Formula	System	Theory	Remark	Result
amorphous In-Ga-Zn oxide (In:Ga:Zn = 2:1:3)	In atom (bonded to 6 O; 3.57 Å from the defect) at interstitial H (charge -1; as a hydroxyl; nearest metals Zn at 2.5 Å, Zn at 2.6 Å, In at 2.8 Å, Ga at 3.0 Å and In at 3.2 Å)	HSE06 on r2SCAN geometries	such values missed their lab check, which had only other elements; a learned potential made the glass; it may ionize in a larger cell; metals trap two of the electrons, and in HSE06 such forms are almost never as stable as charge +1; includes a lasting rearrangement of the glass	quadrupole coupling constant C_Q of ¹¹⁵In -213 MHz
non-crystalline In–Ga–Zn oxide with [In]:[Ga]:[Zn] = 4:1:1	In atom (with a share of the trapped electrons; neighbours O at 2.11, 2.16, 2.36, 2.38 and 2.50 Å; nearest metal In at 2.90 Å; 2.1 Å from the defect) at an O vacancy (charge 0; the missing O was bonded to 3 In; nearest metals In at 1.7 Å, In at 2.1 Å, In at 2.5 Å, In at 3.1 Å and In at 3.1 Å)	HSE06 on r2SCAN geometries	such values missed their lab check, which had only other elements; a learned potential made the glass; it may ionize in a larger cell	quadrupole coupling constant C_Q of ¹¹⁵In 241 MHz; ηQ 0.66
In-Zn-O in the amorphous phase (In:Zn at. ratio 2:1)	In atom (bonded to 5 O; to 6 O without the defect; 2.54 Å from the defect) at interstitial H (charge -1; as H on metal; nearest metals In at 1.9 Å, In at 1.9 Å, In at 2.5 Å, In at 3.1 Å and In at 3.4 Å)	HSE06 on r2SCAN geometries	such values missed their lab check, which had only other elements; a learned potential made the glass; the structure isn't a minimum in HSE06; usually not the lowest form at this charge; includes a lasting rearrangement of the glass	quadrupole coupling constant C_Q of ¹¹⁵In -278 MHz
amorphous In-Ga oxide (In:Ga = 2:1)	In atom (bonded to 6 O; 3.96 Å from the defect) at an O vacancy (charge +2; the missing O was bonded to 1 In and 2 Ga; nearest metals Ga at 2.1 Å, In at 2.2 Å, Ga at 2.6 Å, Ga at 2.8 Å and In at 3.6 Å)	HSE06 on r2SCAN geometries	such values missed their lab check, which had only other elements; a learned potential made the glass; includes a lasting rearrangement of the glass	quadrupole coupling constant C_Q of ¹¹⁵In -184 MHz
In-Ga-O in the amorphous phase (In:Ga at. ratio 1:2)	In atom (bonded to 6 O; 3.75 Å from the defect) at interstitial H (charge -1; as H on metal; nearest metals Ga at 1.7 Å, In at 1.9 Å, Ga at 3.1 Å, Ga at 3.2 Å and In at 3.2 Å)	LAK on r2SCAN geometries	such values missed their lab check, which had only other elements; a learned potential made the glass; usually not the lowest form at this charge; includes a lasting rearrangement of the glass	quadrupole coupling constant C_Q of ¹¹⁵In 206 MHz
amorphous In-Zn oxide (In:Zn = 5:1)	In atom (with a share of the trapped electrons; neighbours O at 2.11, 2.11, 2.14 and 2.18 Å; nearest metal Zn at 2.91 Å; 4.38 Å from the defect) at interstitial H (charge -1; as a hydroxyl; nearest metals Zn at 2.5 Å, Zn at 2.7 Å, In at 2.8 Å, In at 2.8 Å and In at 2.9 Å)	LAK on r2SCAN geometries	such values missed their lab check, which had only other elements; a learned potential made the glass; it may ionize in a larger cell; metals trap two of the electrons, and in HSE06 such forms are almost never as stable as charge +1	quadrupole coupling constant C_Q of ¹¹⁵In 109 MHz; ηQ 0.19
In-Zn-O in the amorphous phase (In:Zn at. ratio 1:3)	In atom (bonded to 5 O; 3.29 Å from the defect) at interstitial H (charge +1; as a hydroxyl; nearest metals Zn at 2.3 Å, Zn at 2.4 Å, In at 2.7 Å, Zn at 2.9 Å and Zn at 3.2 Å)	LAK on r2SCAN geometries	such values missed their lab check, which had only other elements; a learned potential made the glass; includes a lasting rearrangement of the glass	quadrupole coupling constant C_Q of ¹¹⁵In -261 MHz
non-crystalline In–Ga–Zn oxide with [In]:[Ga]:[Zn] = 3:1:1	In atom (bonded to 6 O; 2.57 Å from the defect) at interstitial H (charge +1; as a hydroxyl; nearest metals In at 2.6 Å, In at 2.6 Å, In at 2.6 Å, Ga at 2.7 Å and In at 2.8 Å)	LAK on r2SCAN geometries	such values missed their lab check, which had only other elements; a learned potential made the glass; includes a lasting rearrangement of the glass	quadrupole coupling constant C_Q of ¹¹⁵In 240 MHz